Calculated properties

HSE06 predicts that Mg₄Na₂KCsAs₄ (space group I4mm) has a theoretical band-gap energy of 1.5 eV.

r2SCAN gives W₂MnMgO₈ (space group P2) (up-up-down spin configuration) a magnetization M of 0.1 Bohr magnetons per atom.

r2SCAN gives Cu₁₆Rh₄TiTa₃ (space group P4̄3m) a unit-cell edge length a of 6.710 angstrom, a ρ of 11.10 g/cc, a mean distance to the closest neighbouring atom of 2.495 angstrom, a shortest Ta nearest-neighbour distance of 2.782 angstrom and a longest Ta–X distance (X = first-shell neighbor) of 2.894 angstrom.

SOGGA11 gives ZnPdPt₂Mg₄ (space group R3̄m) a D(E) averaged from about 0.2 eV below to about 0.2 eV above E_F of 0.342 states/eV per atom.